DFT results

## trigonal ScAl2F9 (P-3m1, no. 164)
LDA results
remark: doubtful: it includes the strain energy of another functional's geometry
mixing energy relative to AlF3 and ScF3 in the Pm-3m structure: 2.558 meV atom⁻¹